Si0.5Ge0.5(100)-(2×1), with one H on each dimer atom, etch step (*Si)SiF3 + HF(g) → *SiH + SiF4(g) (HF breaking the last Si-Si back bond; once the site has reacted with 2 HF), at a site where one Si atom starts bonded to F at 1.58, F at 1.59, F at 1.59, Si at 2.33 Å, 1.22 nm² cell; transition-state theory on r2SCAN+rVV10 (remark: this method missed its lab check on barriers; one random arrangement of the alloy); log10 r (r in s⁻¹ per free site) from the gas phase at 1 Torr, 25 °C -16.0; log10 r (r in s⁻¹ per free site) from the gas phase at 1 Torr, 250 °C -8.1; log10 r (r in s⁻¹ per free site) from the gas phase at 1 Torr, 600 °C -3.7; log10 of the unimolecular rate constant in s⁻¹ at 25 °C, adsorbed state to transition state -11.2; log10 of the unimolecular rate constant in s⁻¹ at 250 °C, adsorbed state to transition state -1.4; log10 of the unimolecular rate constant in s⁻¹ at 600 °C, adsorbed state to transition state 3.8
F-covered α-cristobalite SiO2(101), 4.9 F per nm², ligand transfer F* + BCl3 → Cl* + BFCl2, which hands Cl to a top Si atom (originally bonded to 3 O and 1 F), 1.63 nm² cell; transition-state theory on rev-vdW-DF2//r2SCAN+rVV10 (remark: r2SCAN+rVV10 missed its lab check on barriers); log10 r (r in s⁻¹ per free site) from the gas phase at 1 Torr, 150 °C -13.1; log10 r (r in s⁻¹ per free site) from the gas phase at 1 Torr, 250 °C -10.4; log10 r (r in s⁻¹ per free site) from the gas phase at 1 Torr, 350 °C -8.5; log10 of the unimolecular rate constant in s⁻¹ at 150 °C, adsorbed state to transition state -5.0; log10 of the unimolecular rate constant in s⁻¹ at 250 °C, adsorbed state to transition state -1.9; log10 of the unimolecular rate constant in s⁻¹ at 350 °C, adsorbed state to transition state 0.2
Si(001)-(2×1):H surface, apart from the reacting sites, reaction SiH4(g) → SiH3* + H* (dissociative adsorption) at neighbouring atoms of two dimers in one row (bare Si and bare Si), 2.36 nm² cell; transition-state theory on r2SCAN+rVV10 (remark: this method missed its lab check on barriers; the saddle may be that of another motion); log10 r (r in s⁻¹ per free site), from the gas phase at 1 Torr and 400 °C 3.5; log10 r (r in s⁻¹ per free site), from the gas phase at 1 Torr and 600 °C 3.6; log10 r (r in s⁻¹ per free site), from the gas phase at 1 Torr and 800 °C 3.6; log10 r (r in s⁻¹ per free site), from the gas phase at 1 Torr and 1000 °C 3.7; log10 of the rate coefficient in s⁻¹ for crossing the barrier out of the adsorbed state at 400 °C 10.5
clean Ru(0001), reaction H2O → OH* + H* (dissociative adsorption), 1.01 nm² cell; transition-state theory on rev-vdW-DF2//r2SCAN+rVV10 (remark: r2SCAN+rVV10 missed its lab check on barriers); log10 r (r in s⁻¹ per free site), from the gas phase at 1 Torr and 100 °C 1.6; log10 r (r in s⁻¹ per free site), from the gas phase at 1 Torr and 200 °C 1.8; log10 r (r in s⁻¹ per free site), from the gas phase at 1 Torr and 300 °C 2.0; log10 r (r in s⁻¹ per free site), from the gas phase at 1 Torr and 400 °C 2.1; log10 of the rate coefficient in s⁻¹ for crossing the barrier out of the adsorbed state at 100 °C 4.3; log10 of the rate coefficient in s⁻¹ for crossing the barrier out of the adsorbed state at 200 °C 6.0